Calculated properties

compound & space group & method & result \\
\hline
Tl3LaTb2Se6 & C2/m & r2SCAN+rVV10 & electron density of states mass 3.1 m_e; effective density of conduction states at 300 K 1.4e+20 per cm³; distance to the next conduction band 0.01 eV; hole mass 0.31 m_e; hole density of states mass 0.32 m_e; effective density of valence states at 300 K 4.6e+18 per cm³ \\
Ga$_{3}$Cm(BO$_{3}$)$_{4}$ & R32, #155 & DFT-r2SCAN & electron density of states mass 7.1 m_e; effective density of conduction states at 300 K 4.8e+20 per cm³; distance to the next conduction band of its spin 0.01 eV; distance to the conduction bottom of the other spin 0.68 eV; hole mass 5.4 m_e; hole density of states mass 6.1 m_e \\
KSbSe$_{2}$ & P-1, #2 & r2SCAN+rVV10 & electron density of states mass 2.0 m_e; effective density of conduction states at 300 K 7.1e+19 per cm³; distance to the next conduction band 0.05 eV; hole mass 2.8 m_e; hole density of states mass 6.4 m_e; effective density of valence states at 300 K 4e+20 per cm³ \\
LaSe2F & C2/m & DFT-r2SCAN & electron density of states mass 0.38 m_e; effective density of conduction states at 300 K 5.8e+18 per cm³; distance to the next conduction band 0.89 eV; hole mass 0.75 m_e; hole density of states mass 1.6 m_e; effective density of valence states at 300 K 5.2e+19 per cm³ \\
Ca3SiO & Pnma & DFT-r2SCAN & electron density of states mass 0.32 m_e; effective density of conduction states at 300 K 4.5e+18 per cm³; distance to the next conduction band 0.00 eV; hole mass 0.17 m_e; hole density of states mass 0.35 m_e; effective density of valence states at 300 K 5.3e+18 per cm³ \\
ordered Ga$_{1.5}$Al$_{0.5}$O$_{3}$ & P-1, #2 & DFT-r2SCAN & electron density of states mass 0.31 m_e; effective density of conduction states at 300 K 4.2e+18 per cm³; distance to the next conduction band 2.80 eV; hole mass 3.9 m_e; hole density of states mass 6.5 m_e; effective density of valence states at 300 K 4.2e+20 per cm³ \\
ZnSO4·H2O & C2/c & DFT-r2SCAN & electron density of states mass 0.50 m_e; effective density of conduction states at 300 K 8.9e+18 per cm³; distance to the next conduction band 2.05 eV; hole mass 2.4 m_e; hole density of states mass 3.0 m_e; effective density of valence states at 300 K 1.3e+20 per cm³ \\
Hf(AsO4)F & C2/m & DFT-r2SCAN & electron density of states mass 1.7 m_e; effective density of conduction states at 300 K 5.4e+19 per cm³; distance to the next conduction band 0.35 eV; hole mass 7.1 m_e; hole density of states mass 16 m_e; effective density of valence states at 300 K 1.6e+21 per cm³ \\
C$_{11}$H$_{20}$Cl$_{2}$GeN$_{2}$ & Cc, #9 & r2SCAN+rVV10 & electron density of states mass 4.4 m_e; effective density of conduction states at 300 K 2.3e+20 per cm³; distance to the next conduction band 0.00 eV; hole mass 28 m_e; hole density of states mass 15 m_e; effective density of valence states at 300 K 1.5e+21 per cm³ \\
KLiS2O7 & P-1 & DFT-r2SCAN & electron density of states mass 0.63 m_e; effective density of conduction states at 300 K 1.3e+19 per cm³; distance to the next conduction band 0.97 eV; hole mass 9.2 m_e; hole density of states mass 11 m_e; effective density of valence states at 300 K 9.7e+20 per cm³ \\
Ga$_{4}$CdP$_{4}$S & R3m, #160 & DFT-r2SCAN & electron density of states mass 1.1 m_e; effective density of conduction states at 300 K 2.7e+19 per cm³; distance to the next conduction band 0.04 eV; hole mass 0.59 m_e; hole density of states mass 1.3 m_e; effective density of valence states at 300 K 3.6e+19 per cm³ \\
Ni$_{2}$O$_{4}$B & Pnma, #62 & r2SCAN+U & electron density of states mass 8.1 m_e; effective density of conduction states at 300 K 5.8e+20 per cm³; distance to the next conduction band of its spin 0.00 eV; hole mass 4.8 m_e; hole density of states mass 10 m_e; effective density of valence states at 300 K 8.5e+20 per cm³ \\